compound; method; remark; result
amorphous HfO₂ with an OsRu overlayer; r2SCAN with HSE06 band edges; "a learned potential made the glass; doubtful"; barrier height Φ_Bp 3.439 eV
amorphous HfO₂ with a crystalline HfMo overlayer, with 7 O/nm² at the interface; r2SCAN with HSE06 band edges; "a learned potential made the glass; doubtful"; barrier height Φ_Bp 4.335 eV
In3La on amorphous HfO2; r2SCAN with HSE06 band edges; "a learned potential made the glass; doubtful"; barrier height Φ_Bp 4.444 eV
amorphous HfSiO₄ with a largely disordered PtTi overlayer, with 4.5 O/nm² at the interface; r2SCAN with HSE06 band edges; "a learned potential made the glass; doubtful"; barrier height Φ_Bp 4.422 eV
amorphous HfO₂ with a W₃Tl overlayer; r2SCAN with HSE06 band edges; "a learned potential made the glass; doubtful"; barrier height Φ_Bp 3.66 eV
amorphous Al₂O₃ with a largely disordered CdMo overlayer, with 2 O/nm² at the interface; r2SCAN with HSE06 band edges; "a learned potential made the glass; doubtful"; barrier height Φ_Bp 4.265 eV
amorphous HfO₂ with a Cu overlayer; r2SCAN with HSE06 band edges; "a learned potential made the glass; doubtful"; barrier height Φ_Bp 3.816 eV
amorphous HfSiO₄ with a largely disordered MgPt overlayer; r2SCAN with HSE06 band edges; "a learned potential made the glass; doubtful"; barrier height Φ_Bp 4.966 eV
amorphous Sr₀.₇Dy₀.₃O₁.₁₅ on a 4H-SiC substrate; r2SCAN with hybrid band edges; "a learned potential made the glass; 4f levels left out"; ΔE_v (barrier for holes) 1.929 eV
amorphous Ba₂Nd₂O₅ on a 4H-SiC substrate; r2SCAN with hybrid band edges; "a learned potential made the glass; 4f levels left out"; ΔE_v (barrier for holes) 1.154 eV
amorphous Hf₀.₇B₀.₃O₁.₅₉N₀.₁₈ on a GaN substrate; r2SCAN with hybrid band edges; a learned potential made the glass; ΔE_v (barrier for holes) 0.569 eV
amorphous HfO₂ with a largely disordered Sr overlayer, with 2 O/nm² at the interface; r2SCAN with HSE06 band edges; "a learned potential made the glass; doubtful"; barrier height Φ_Bp 4.674 eV